Computed values

With r2SCAN, we obtain for a B interstitial defect (B_i) in cubic CaPd3 [Pm-3m] a binding energy E_b of one inserted B atom of 2.20 eV, a relaxation volume of one B interstitial of 6.8 Å3 and a change in total cell magnetisation on addition of one boron atom of 0.00 μB.